Computed values

- Cd3ZnSTe3 [R3m], +3% biaxial strain in the (11-20) plane: DFT-PBEsol frequency of the lowest Γ-point optical mode (negative values denote imaginary frequencies) 25.98 cm-1
- SrSnS2 [P21/m]: PET-OMAD-S (machine-learned potential) frequency of the lowest Γ-point optical mode (negative values denote imaginary frequencies) 40.48 cm-1
- calcite CaCO3, (10-10) in-plane biaxial strain of +1.5%: DFT (r2SCAN) frequency of the lowest Γ-point optical mode (negative values denote imaginary frequencies) 98.82 cm-1, average lattice thermal conductivity at 300 K 3.123 W/m-K, lattice contribution to the thermal conductivity normal to the c axis at 300 K 3.101 W/m-K, c-axis κ_lat at 300 K 3.165 W/m-K, average lattice thermal conductivity of the isotopically pure crystal at 300 K 3.137 W/m-K; vs measured: unstrained CaCO3 (R-3c): thermal conductivity = 5.5 W/(m K) (single crystal, along c, at 273 or 293 K); unstrained CaCO3 (calcite, R-3c): thermal conductivity = 4.5 W/(m K) (ceramic, 298 K), thermal conductivity = 4.6 W/(m K) (single crystal, in the basal plane, 273 K)
- LuCoZn [Imma], fixed ScCoZn cell: PET-OMat-S (machine-learned potential) frequency of the lowest Γ-point optical mode (negative values denote imaginary frequencies) 61.36 cm-1
- Nb4Pt [R-3m]: DFT-PBEsol frequency of the lowest Γ-point optical mode (negative values denote imaginary frequencies) 105.4 cm-1
- NbRhCu4 [F-43m]: MACE-MPA-0 (machine-learned potential) frequency of the lowest Γ-point optical mode (negative values denote imaginary frequencies) 92.73 cm-1
- Sr2AsBr [R-3m]: DFT (r2SCAN) frequency of the lowest Γ-point optical mode (negative values denote imaginary frequencies) 65.31 cm-1, ⟨ε∞⟩ 5.093, direction-averaged n(0) 2.257
- VRh [Cmmm], under biaxial strain of +4.5% in the (100) plane, other dimensions fixed: hybrid DFT (HSE06) frequency of the lowest Γ-point optical mode (negative values denote imaginary frequencies) 128.0 cm-1
- Pd2Cd3 [P-3m1]: PET-OMat-S (machine-learned potential) frequency of the lowest Γ-point optical mode (negative values denote imaginary frequencies) 77.99 cm-1
- InGa3Sb4 [Cm]: DFT (r2SCAN) frequency of the lowest Γ-point optical mode (negative values denote imaginary frequencies) 39.72 cm-1
- Ti2PtNiGe2 [R3m], -2% uniaxial strain along [0001]: DFT-PBEsol frequency of the lowest Γ-point optical mode (negative values denote imaginary frequencies) 107.5 cm-1
- LaTiNiAs2 [I-4m2]: PET-OMat-S (machine-learned potential) frequency of the lowest Γ-point optical mode (negative values denote imaginary frequencies) 73.82 cm-1
- Al2Te5 [Cc], fixed In2Te5 cell: PET-OMat-S+D3(BJ) (machine-learned potential) (remark: doubtful) frequency of the lowest Γ-point optical mode (negative values denote imaginary frequencies) 19.04 cm-1
- Co3PdSi4 [R3]: DFT-PBEsol frequency of the lowest Γ-point optical mode (negative values denote imaginary frequencies) 141.0 cm-1, phonon contribution to the basal-plane electrical resistivity at 300 K 31.43 μΩ·cm, phonon-limited electrical resistivity ρc at 300 K 41.74 μΩ·cm, EPC constant λ 0.317, 300 K electron mean free path 5.180 nm
- SrNa2SiTe4 [I222], fixed SrAg2SiTe4 cell: DFT (r2SCAN) frequency of the lowest Γ-point optical mode (negative values denote imaginary frequencies) 23.10 cm-1
- NaMgAsO4 [I-4]: r2SCAN+D3(BJ)-ATM frequency of the lowest Γ-point optical mode (negative values denote imaginary frequencies) 149.6 cm-1, ⟨ε∞⟩ 2.363, direction-averaged n(0) 1.537, signed birefringence (nε − nω) 0.009